Simulation summary

r²SCAN gives Cu₃PdPr₃La (Pmm2) a shear modulus of 13 GPa and a Young's modulus of 36 GPa.
r2SCAN+rVV10 predicts that Zn₃HgSe₄ (Pmn2₁) has a shear modulus of 24 GPa and a Young's modulus of 64 GPa.
r2SCAN+rVV10 predicts that β-germanium nitride has a shear modulus of 87 GPa and a Young's modulus of 227 GPa. In experiments on Ge3N4 (γ, spinel, Fd-3m), the shear modulus is 141 GPa (nanoindentation).
r²SCAN predicts that Cu₃GeS₄ (I4̄2m) has a shear modulus of 34 GPa and a Young's modulus of 90 GPa.
r²SCAN predicts that Pd₂NaTe₃ (R3̄m) has a shear modulus of 7 GPa and a Young's modulus of 20 GPa.
r²SCAN gives MoZrP (P4/nmm) a shear modulus of 70 GPa and a Young's modulus of 184 GPa.
r²SCAN predicts that Ru₂NbTb (Fm3̄m) has a shear modulus of 65 GPa and a Young's modulus of 173 GPa.
r²SCAN predicts that OsAs₄ (C2/m) has a shear modulus of 82 GPa and a Young's modulus of 202 GPa.